First-principles data

Within r2SCAN, Ga₂O₃ (space group R3̄c) (corundum structure, uniaxial tension along [0001], all other stress components relaxed) (remark: past the first instability in r2SCAN) is found to have a transverse strain perpendicular to the loading direction and to [21̄1̄0] at 12.5% tensile strain of -2.3 %, a transverse strain perpendicular to the loading direction and to [21̄1̄0] at 15% tensile strain of -2.6 %, a transverse strain perpendicular to the loading direction and to [21̄1̄0] at 17.5% tensile strain of -2.8 %, a transverse strain perpendicular to the loading direction and to [21̄1̄0] at 20% tensile strain of -2.6 %, a transverse strain perpendicular to the loading direction and to [21̄1̄0] at 21.2% tensile strain of -2.6 % and a transverse strain perpendicular to the loading direction and to [21̄1̄0] at 22.5% tensile strain of -2.1 %.
Within r2SCAN, PtAl₂ (space group Fm3̄m) (cubic fluorite phase, [211] tensile loading, zero lateral and shear stresses) (remark: past the first instability in r2SCAN) is found to have a transverse strain along [011̄] at 7.5% tensile strain of -5.3 %, a transverse strain along [011̄] at 8.1% tensile strain of -6.2 %, a transverse strain along [011̄] at 8.8% tensile strain of -7.7 % and a transverse strain along [011̄] at 10% tensile strain of -14.2 %.
Within r2SCAN, BeTe (space group F4̄3m) (under uniaxial tension along [110], all other stress components relaxed) is found to have a transverse strain perpendicular to the loading direction and to [001] at 15% tensile strain of -0.2 %, a transverse strain perpendicular to the loading direction and to [001] at 17.5% tensile strain of -0.2 %, a transverse strain perpendicular to the loading direction and to [001] at 20% tensile strain of -0.2 %, a transverse strain perpendicular to the loading direction and to [001] at 22.5% tensile strain of -0.2 %, a transverse strain perpendicular to the loading direction and to [001] at 25% tensile strain of -0.2 % and a transverse strain perpendicular to the loading direction and to [001] at 27.5% tensile strain of -0.2 %.
Within r2SCAN, WC (space group P6̄m2) (WC-type phase, compressed in the [21̄1̄0] direction under uniaxial stress conditions) is found to have a strain perpendicular to both the compression axis and [0001] at 0.8% axial shortening of 0.2 %, a strain perpendicular to both the compression axis and [0001] at 2% axial shortening of 0.6 %, a strain perpendicular to both the compression axis and [0001] at 4% axial shortening of 1.1 %, a strain perpendicular to both the compression axis and [0001] at 6% axial shortening of 1.7 %, a strain perpendicular to both the compression axis and [0001] at 8% axial shortening of 2.2 % and a strain perpendicular to both the compression axis and [0001] at 10% axial shortening of 2.5 %.
Within r2SCAN, an ordered alloy with S on 1 of 16 W sites in W (space group Im-3m) (neutral W15S cell of symmetry P4mm, in tension along [100], other stresses relaxed) (remark: the cell distorts with no load, and only one orientation of that was followed) is found to have a transverse strain perpendicular to the loading direction and to [010] at 11.2% tensile strain of -3.0 %, a transverse strain perpendicular to the loading direction and to [010] at 12.5% tensile strain of -3.4 %, a transverse strain perpendicular to the loading direction and to [010] at 15% tensile strain of -4.2 %, a transverse strain perpendicular to the loading direction and to [010] at 17.5% tensile strain of -4.9 % and a transverse strain perpendicular to the loading direction and to [010] at 20% tensile strain of -5.7 %.
Within r2SCAN, GeTe (space group R3m) (polar rhombohedral structure, uniaxial tension along [21̄1̄0], other stresses relaxed) is found to have a transverse strain perpendicular to the loading direction and to [011̄0] at 1% tensile strain of -0.4 % and a transverse strain perpendicular to the loading direction and to [011̄0] at 2.5% tensile strain of -1.0 %.